a-Al2O3/a-InGaZnO4 stack, O atom (bonded to 3 Al at 1.77 to 1.87 Å; 4.3 Å from the defect's centre; 4.6 Å into the amorphous Al2O3 from the interface) at an O vacancy (charge 0; 0.4 Å into the amorphous Al2O3 from the interface) in a stack
functional: PBEsol ΔSCF on HSE06 geometries
remark: atoms' shifts narrowly missed their lab check; one small model of the interface; includes a wider rearrangement of the stack
EB − ⟨EB⟩ for O 1s (average taken inside the amorphous Al2O3 without the defect): -0.73 eV
oxygen 1s chemical shift excluding final-state screening, referred to the average photoemission line inside the amorphous Al2O3 film without the defect: -0.70 eV
O 1s binding energy shift arising from final-state effects, relative to the average line inside the amorphous Al2O3 in the absence of the defect: -0.03 eV

O-covered ZrN(100) at a coverage of 28.6 O atoms/nm², starting from the clean surface, reaction 1/2 O2(g) → O(surface), 0.84 nm² cell
functional: r2SCAN+rVV10
remark: not checked against measurements; a rebuilt layer, which a real surface needn't reach; its electronic state is in doubt; the slab may be too thin
ΔEr averaged over coverage from 0 to this value: -3.38 eV
coverage-averaged reaction energy, 19.1 nm⁻² → this coverage: -2.73 eV

bare AlN (10-10) surface, reaction B(C2H5)3(g) → B(C2H5)2* + C2H5* (dissociative adsorption; B(C2H5)2 goes to the N atom and C2H5 to the Al atom) at two bonded surface atoms (bare Al and bare N), 1.23 nm² cell
functional: r2SCAN+rVV10
remark: charges from the smooth valence density
total atomic charge from Bader analysis of the atoms that came from the gas, at the TS: -0.15 e
summed Bader charge of the atoms from the gas phase in the adsorbed-product state: -0.12 e

CH3CH2OH(a) → CH3CHOH(a) + H(a) on the Ru(0001) surface with a preadsorbed fluorine density of 11.8 atoms/nm², 1.02 nm² cell
functional: harmonic transition-state theory on rev-vdW-DF2
remark: this method missed its lab check on clean surfaces' barriers; any barrier to entering the layer is left out
log10 γ (reaction probability per gas-phase collision with the surface, no blocking by the layer, 300 °C): -6.6